Calculated properties

We ran r2SCAN on the CsCl-type IrAl(110) / C (7.9 atoms/nm²) / CsCl-type IrAl(110) stack (listed from the bottom up, close-packed rows parallel) (remark: an idealized interface; a lower structure may exist) and found that its net Bader charge per area of the C is -5.4 e/nm². When a junction of two fcc Rh(111) electrodes with 3.6 C atoms per nm² between them (listed from the bottom up, close-packed rows parallel, the two leads aligned) is calculated with r2SCAN (remark: an idealized interface), the net Bader charge per area of the C is -2.1 e/nm². When the TiSi2(001)/C/TiSi2(001) sandwich structure (C54 TiSi2, 6.8 C atoms per nm²) (listed from the bottom up, close-packed rows parallel, with a the shortest axis and c the longest) is calculated with r2SCAN (remark: an idealized interface; a lower structure may exist), the net Bader charge per area of the C is -17.9 e/nm². When the Mo-Mo contact between bcc (110) faces with interfacial C at 7.1 at/nm² (listed from the bottom up, close-packed rows parallel) is calculated with r2SCAN (remark: an idealized interface), the net Bader charge per area of the C is -10.7 e/nm². We ran r2SCAN on a junction of two fcc Cu(111) electrodes with 12 C atoms per nm² between them (listed from the bottom up, close-packed rows parallel, the two leads twinned) (remark: an idealized interface; a lower structure may exist) and found that its net Bader charge per area of the C is -5.2 e/nm². When the C54 TiSi2(001) / 7.7 C atoms per nm² / bcc Mo(110) junction (listed from the bottom up, matched at 4:11 surface cells, strained by up to 2%, each crystal's close-packed rows turned from the last one's by 13°, with a the shortest axis and c the longest) is calculated with r2SCAN (remark: an idealized interface; a lower structure may exist), the net Bader charge per area of the C is -11.6 e/nm². When the Si-terminated fluorite CoSi2(111) / 8.2 C atoms per nm² / Si-terminated fluorite CoSi2(111) junction (listed from the bottom up, close-packed rows parallel, the two leads aligned) is calculated with r2SCAN (remark: an idealized interface), the net Bader charge per area of the C is -8.5 e/nm². When the hcp Ru(0001) / hcp Ru(0001) interface with 3.5 C atoms per nm² inserted (listed from the bottom up, close-packed rows parallel) is calculated with r2SCAN (remark: an idealized interface), the net Bader charge per area of the C is -3.1 e/nm².